Simulation summary

## monoclinic Ni$_5$Ge$_3$ in C2/c
DFT-PBEsol results
plasma energy: 3.5 eV
root mean square Fermi speed: 0.30 ×10⁶ m/s
states of both spins at Fermi level: 0.62 per eV per atom
electron phonon coupling lambda: 0.36
transport electron phonon coupling: 0.39
phonon energy below which half of the transport coupling lies: 14 meV

## L12 MnPt$_3$ in Pm-3m
DFT-PBEsol results
plasma energy (carriers by spin, majority): 5.1 eV
states at Fermi level (carriers by spin, majority): 0.46 per eV per atom
electron phonon coupling lambda (carriers by spin, majority): 0.27
transport electron phonon coupling (carriers by spin, majority): 0.25
plasma energy (carriers by spin, minority): 3.5 eV
states at Fermi level (carriers by spin, minority): 0.31 per eV per atom